Simulation summary

According to transition-state theory on rev-vdW-DF2//r2SCAN+rVV10, the reaction Hf(NMe2)4 → C8H23HfN4* + H* (by C-H scission; Hf(NMe2)4 = tetrakis(dimethylamido)hafnium) at a full inhibitor layer of FC6H4NH2 (bound by FC6H4NH2 → C6H5NF* + ½ H2; 2.7 per nm²) on bare W(110) surface (cell footprint 1.48 nm², gas pressure set to 10 Pa) (remark: not checked against measurements; other bonds change too; with estimated vibrations) has a log10 of the probability of reaction per gas-surface collision at 250 °C of 0.0.

According to transition-state theory on optB88-vdW//r2SCAN+rVV10, the reaction [C4H9S]* + InMe3 → Me* + [C4H9S]InMe2 (InMe3 = trimethylindium) at a full inhibitor layer of butanethiol (bound by BuSH → C4H9S* + ½ H2; 5.6 per nm²), less one molecule per cell, on bare TiN(100) surface (cell footprint 1.78 nm², gas pressure set to 10 Pa) (remark: not checked against measurements; from a constrained structure, not a true saddle; the products lie above the transition state; the reference layer relaxed to a lower form; the top may be a constrained point on the way into the layer; with estimated vibrations) has a log10 of the probability of reaction per gas-surface collision at 250 °C of -11.6.

At the transition-state theory on rev-vdW-DF2//r2SCAN+rVV10 level, the reaction [C4H9S]* + Ru(EtCp)2 → EtCp* + [C4H9S]Ru(EtCp) (Ru(EtCp)2 = bis(ethylcyclopentadienyl)ruthenium) at a full inhibitor layer of butanethiol (bound by BuSH → C4H9S* + ½ H2; 5.0 per nm²) on Mo(110) with a (2×1) overlayer of 0.5 ML O in threefold hollow sites (cell footprint 1.82 nm², gas pressure set to 10 Pa) (remark: not checked against measurements; no saddle was found; the products lie above the transition state; with estimated vibrations) shows a log10 of the probability of reaction per gas-surface collision at 250 °C of -32.7.

According to transition-state theory on rev-vdW-DF2//r2SCAN+rVV10, the reaction [C4H9O3P]H* + Hf(NMe2)4 → [C4H9O3P]Hf(NMe2)3* + HNMe2 (Hf(NMe2)4 = tetrakis(dimethylamido)hafnium) at a full inhibitor layer of butylphosphonic acid (bound by BuPO3H2 → PC4H10O3* + H*; 2.8 per nm²) on OH-terminated wz-CoO(0001), 5.7 bridge-bonded OH per nm², a model for cobalt's native oxide (cell footprint 1.40 nm², gas pressure set to 10 Pa) (remark: not checked against measurements; an upper limit; this method nearly closes the oxide's gap; with estimated vibrations) has a log10 of the probability of reaction per gas-surface collision at 250 °C of 0.0.

At the transition-state theory on optB88-vdW//r2SCAN+rVV10 level, the reaction O-H* + GaCl3 → O-GaCl2* + HCl on amorphous HfO2 with 6.7 OH per nm² (1.19 nm² cell, gas at 10 Pa) (remark: r2SCAN+rVV10 missed its lab check on sticking probabilities; a lower path may exist; an upper limit; one patch of a glass that a learned potential made; the products lie above the transition state; the saddle covers only an earlier part of the step; with estimated vibrations) shows a log10 of the probability of reaction per gas-surface collision at 250 °C of 0.0.

According to transition-state theory on rev-vdW-DF2//r2SCAN+rVV10, the reaction O-H* + MoCl5 → O-MoCl4* + HCl at a full inhibitor layer of aniline (bound by aniline + OH* → C6H6N* + H2O; 3.3 per nm²), less one molecule per cell, on La2O3(0001) (hexagonal, hydroxylated, 10.0 OH/nm²) (cell footprint 1.20 nm², gas pressure set to 10 Pa) (remark: not checked against measurements; from a constrained structure, not a true saddle; the slab has a lower form; the surface has many forms, and lower ones may exist; the true top may be higher; with estimated vibrations) has a log10 of the probability of reaction per gas-surface collision at 400 °C of 0.0.

At the transition-state theory on r2SCAN+rVV10 level, the reaction MoF6 → MoF4* + F* + F* (in which further bonds part too) on bare W-terminated (0001) surface of WC (cell footprint 0.88 nm², gas pressure set to 10 Pa) (remark: this method missed its lab check on sticking probabilities; a higher saddle may lie on the way; an upper limit; no saddle was found; other bonds change too) shows a log10 of the probability of reaction per gas-surface collision at 250 °C of 0.0.

According to transition-state theory on rev-vdW-DF2//r2SCAN+rVV10, the reaction [C2H3O2]* + Mo(PhEt)2 → [C2H3O2]Mo(PhEt)* + PhEt (Mo(PhEt)2 = bis(ethylbenzene)molybdenum) at a full inhibitor layer of acetic acid (bound by AcOH + OH* → C2H3O2* + H2O; 3.4 per nm²), less one molecule per cell, on amorphous SiO2 with 4.1×10¹⁴ OH/cm² (cell footprint 1.45 nm², gas pressure set to 10 Pa) (remark: not checked against measurements; from a constrained structure, not a true saddle; one patch of a glass that a learned potential made; the constraint may raise the top; the products lie above the transition state; the slab has a lower form; with estimated vibrations) has a log10 of the probability of reaction per gas-surface collision at 250 °C of -16.9.

At the transition-state theory on optB88-vdW//r2SCAN+rVV10 level, the reaction [C4H9S]* + TiI4 → I* + [C4H9S]TiI3 at a full inhibitor layer of butanethiol (bound by BuSH → C4H9S* + ½ H2; 5.7 per nm²), less one molecule per cell, on bare Ru(0001) surface (cell footprint 1.57 nm², gas pressure set to 10 Pa) (remark: not checked against measurements; from a constrained structure, not a true saddle; the products lie above the transition state; the top may be a constrained point on the way into the layer; with estimated vibrations) shows a log10 of the probability of reaction per gas-surface collision at 400 °C of -5.4.

According to transition-state theory on HSE06-D3(BJ)//r2SCAN+rVV10, the reaction O-H* + SiH2Cl2 → O-SiH2Cl* + HCl on amorphous Al2O3 with 7.2 OH per nm² (1.11 nm² cell, gas at 10 Pa) (remark: r2SCAN+rVV10 missed its lab check on sticking probabilities; a lower path may exist; an adduct forms first, over the path's highest saddle; one patch of a glass that a learned potential made; other bonds change too; the saddle covers only part of the step; the slab has a lower form) has a log10 of the probability of reaction per gas-surface collision at 250 °C of -0.9.

At the transition-state theory on rev-vdW-DF2//r2SCAN+rVV10 level, the reaction Mo(PhEt)2 → Mo(PhEt)* + PhEt (Mo(PhEt)2 = bis(ethylbenzene)molybdenum) on 4H-SiC(0001) surface with each outermost Si atom capped by a single H (cell footprint 0.98 nm², gas pressure set to 10 Pa) (remark: this method missed its lab check on sticking probabilities; a lower path may exist; a structure isn't fully relaxed; on the hexagonally stacked one of this polytype's two terraces) shows a log10 of the probability of reaction per gas-surface collision at 250 °C of -20.0.

At the transition-state theory on r2SCAN+rVV10 level, the reaction MoO2Cl2 → MoO2Cl* + Cl* at a full inhibitor layer of bis(dimethylamino)dimethylsilane (bound by SiMe2(NMe2)2 → SiC4H12N* + C2H6N*; 1.3 per nm²) on bare C54-TiSi2(001) (1.57 nm² cell, gas at 10 Pa) (remark: not checked against measurements; an upper limit; the slab has a lower form; with estimated vibrations) shows a log10 of the probability of reaction per gas-surface collision at 400 °C of 0.0.

According to transition-state theory on rev-vdW-DF2//r2SCAN+rVV10, the reaction [C3H9O3Si]* + MoCl5 → Cl* + [C3H9O3Si]MoCl4* at a full inhibitor layer of trimethoxy(propyl)silane (bound by Si(nPr)(OMe)3 → SiC6H15O3* + ½ H2; 1.4 per nm²), less one molecule per cell, on bare Co(0001) (1.47 nm² cell, gas at 10 Pa) (remark: not checked against measurements; a higher saddle may lie on the way; an upper limit; with estimated vibrations) has a log10 of the probability of reaction per gas-surface collision at 400 °C of 0.0.

At the transition-state theory on r2SCAN+rVV10 level, the reaction [C4H9S]* + Cu(hfac)2 → hfac* + [C4H9S]Cu(hfac) (Cu(hfac)2 = bis(hexafluoroacetylacetonato)copper) at a full inhibitor layer of butanethiol (bound by BuSH → C4H9S* + ½ H2; 6.1 per nm²), less one molecule per cell, on bare Cu(111) surface (cell footprint 1.48 nm², gas pressure set to 10 Pa) (remark: not checked against measurements; a surface atom is drawn up, over an unknown barrier; from a constrained structure, not a true saddle; with estimated vibrations) shows a log10 of the probability of reaction per gas-surface collision at 250 °C of -17.9.

According to transition-state theory on r2SCAN+rVV10, the reaction Ru(acac)2* + H2 → RuH(acac)* + Hacac on amorphous Ta2O5 with 4.7 OH per nm², carrying the product of O-H* + Ru(acac)3 → O-Ru(acac)2* + Hacac (cell footprint 1.27 nm², gas pressure set to 10 Pa) (remark: not checked against measurements; a higher saddle may lie on the way; a structure isn't fully relaxed; an unconfirmed saddle; from a constrained structure, not a true saddle; one patch of a glass that a learned potential made; the slab has a lower form) has a log10 of the probability of reaction per gas-surface collision at 250 °C of -9.9.

According to transition-state theory on optB88-vdW//r2SCAN+rVV10, the reaction O-H* + HfCl4 → O-HfCl3* + HCl at a full inhibitor layer of trimethoxy(propyl)silane (bound by Si(nPr)(OMe)3 + H* → SiC5H13O2* + CH4O; 2.0 per nm²) on amorphous TiO2 with 4.1×10¹⁴ OH/cm² (cell footprint 1.46 nm², gas pressure set to 10 Pa) (remark: not checked against measurements; from a constrained structure, not a true saddle; one patch of a glass that a learned potential made; the rate leaves out the wait in a deeper state, so may be far too fast; the top may be a constrained point on the way into the layer; with estimated vibrations) has a log10 of the probability of reaction per gas-surface collision at 250 °C of -0.1.

According to transition-state theory on rev-vdW-DF2//r2SCAN+rVV10, the reaction Ru(PhEt)(Et-chd) → Ru(PhEt)* + Et-chd (Ru(PhEt)(Et-chd) = (1-ethyl-1,4-cyclohexadiene)(ethylbenzene)ruthenium) on a-WO3 surface (4.1 OH nm⁻²) representing the native oxide of tungsten (cell footprint 1.46 nm², gas pressure set to 10 Pa) (remark: this method missed its lab check on sticking probabilities; a lower path may exist; an upper limit; from a constrained structure, not a true saddle; one patch of a glass that a learned potential made; with estimated vibrations) has a log10 of the probability of reaction per gas-surface collision at 250 °C of -7.1.

According to transition-state theory on HSE06-D3(BJ)//r2SCAN+rVV10, the reaction O-H* + MoO2Cl2 → O-MoO2Cl* + HCl at a full inhibitor layer of pyridine (bound by pyridine → C5H4N* + H*; 2.0 per nm²) on a-MoO3 with 4.1 OH/nm² (Mo native oxide model) (cell footprint 1.46 nm², gas pressure set to 10 Pa) (remark: not checked against measurements; from a constrained structure, not a true saddle; one patch of a glass that a learned potential made; with estimated vibrations) has a log10 of the probability of reaction per gas-surface collision at 400 °C of -0.1.

According to transition-state theory on rev-vdW-DF2//r2SCAN+rVV10, the reaction [C6H6N]* + MoCl5 → Cl* + [C6H6N]MoCl4 at a full inhibitor layer of aniline (bound by aniline + OH* → C6H6N* + H2O; 3.8 per nm²) on model Ru native oxide: disordered RuO2 overlayer on Ru(0001), 3.8 OH per nm² (cell footprint 1.57 nm², gas pressure set to 10 Pa) (remark: not checked against measurements; a structure isn't fully relaxed; from a constrained structure, not a true saddle; its electronic state is in doubt; one patch of a glass that a learned potential made; with estimated vibrations) has a log10 of the probability of reaction per gas-surface collision at 400 °C of -9.0.

According to transition-state theory on rev-vdW-DF2//r2SCAN+rVV10, the reaction [C4H9S]* + MoO2Cl2 → Cl* + [C4H9S]MoO2Cl at a full inhibitor layer of butanethiol (bound by BuSH → C4H9S* + H*; 4.4 per nm²), less one molecule per cell, on clean NiSi(010) facet (space group No. 62 in the Pnma setting, shortest lattice vector b) (cell footprint 1.13 nm², gas pressure set to 10 Pa) (remark: not checked against measurements; the reference layer relaxed to a lower form; the slab has a lower form; with estimated vibrations) has a log10 of the probability of reaction per gas-surface collision at 400 °C of -2.5.

At the transition-state theory on optB88-vdW//r2SCAN+rVV10 level, the reaction MoF6 → MoF6* (in which the surface's Si-Ge bond parts) on Si0.5Ge0.5(100), with OH on each dimer's Si and H on its Ge, on alternate sides of the row (1.22 nm² cell, gas at 10 Pa) (remark: r2SCAN+rVV10 missed its lab check on sticking probabilities; a spin crossing wasn't calculated; its electronic state is in doubt; one random arrangement of the alloy; the path was followed in a higher electronic state; with estimated vibrations) shows a log10 of the probability of reaction per gas-surface collision at 250 °C of -0.7.

According to transition-state theory on r2SCAN+rVV10, the reaction N-H* + MoOCl4 → N-MoOCl3* + HCl on NH2/H-terminated Si(100)-(2×1) (one of each per dimer, all NH2 on the same side of the dimer row) (cell footprint 1.18 nm², gas pressure set to 10 Pa) (remark: this method missed its lab check on sticking probabilities; the path was followed in a higher electronic state) has a log10 of the probability of reaction per gas-surface collision at 250 °C of 0.0.

At the transition-state theory on rev-vdW-DF2//r2SCAN+rVV10 level, the reaction [C4H9S]* + MoCl5 → Cl* + [C4H9S]MoCl4 at a full inhibitor layer of butanethiol (bound by BuSH → C4H9S* + ½ H2; 5.4 per nm²) on bare Pt(111) (1.67 nm² cell, gas at 10 Pa) (remark: not checked against measurements; a lower path may exist; each molecule is taken to wait as the bound ion; from a constrained structure, not a true saddle; the top may be a constrained point on the way into the layer; with estimated vibrations) shows a log10 of the probability of reaction per gas-surface collision at 400 °C of -15.3.

According to transition-state theory on HSE06-D3(BJ)//r2SCAN+rVV10, the reaction [C5H7O2]* + Ru(PhEt)(Et-chd) → [C5H7O2]Ru(PhEt)* + Et-chd (Ru(PhEt)(Et-chd) = (1-ethyl-1,4-cyclohexadiene)(ethylbenzene)ruthenium) at a full inhibitor layer of acetylacetone (enol) (bound by Hacac + NH2* → C5H7O2* + NH3; 3.4 per nm²) on a-Si3N4 with 4.3 NH2/nm² and 4.3 NH/nm² (cell footprint 1.16 nm², gas pressure set to 10 Pa) (remark: not checked against measurements; from a constrained structure, not a true saddle; its edge-sharing tetrahedra may be unusually reactive; one patch of a glass that a learned potential made; the products lie above the transition state; the slab has a lower form; with estimated vibrations) has a log10 of the probability of reaction per gas-surface collision at 250 °C of -21.4.